Simulation summary

crystal; space group; theory; result
Rb2TlTaO4; I-4; r2SCAN shifted to the HSE06 gap; "no(589 nm) 1.88; refractive index at 589 nm for light polarized along c 1.87"
Nb2Fe3Ge; P63/mmc; DFT-r2SCAN; "C11 344 GPa; C12 128 GPa; C13 90.4 GPa; C33 283 GPa; C44 72.0 GPa"